DFT results

A hydroxyl's H at interstitial H (charge +1) in In-Ga-Zn oxide (amorphous, 1:4:1 metal atomic ratio) was studied in HSE06 on r2SCAN geometries (remark: such values missed their lab check, which had only other elements; a learned potential made the glass; some sites include a lasting rearrangement of the glass), where its mean magnitude of the ²H quadrupolar coupling constant C_Q over the 6 sites whose O is bonded to 1 In and 1 Ga equals 0.252 MHz, its mean magnitude of the ²H quadrupolar coupling constant C_Q over the 3 sites whose O is bonded to 1 In and 2 Ga equals 0.189 MHz and its size of the quadrupole coupling C_Q of ²H (mean over the 4 sites where its O is bonded to 1 In, 1 Ga and 1 Zn) equals 0.245 MHz.
A hydroxyl's H at interstitial H (charge +1) in In-Ga-Zn oxide (amorphous, 2:2:1 metal atomic ratio) was studied in DFT (r2SCAN) (remark: such values missed their lab check, which had only other elements; a learned potential made the glass; some sites include a lasting rearrangement of the glass), where its site-averaged ²H quadrupolar coupling magnitude abs(C_Q) over 4 sites with the host O bonded to 3 In equals 0.218 MHz.